Calculated properties

Formula	Space group	Method	EFG Vzz (Y) [×10²¹ V/m²]	Asymmetry parameter of the electric field gradient at Y	EFG Vzz (Ag) [×10²¹ V/m²]	Asymmetry parameter of the electric field gradient at Ag
rhombohedral Zn9Ag2Y	R-3m	r2SCAN	2.42	0.00	0.75	0.00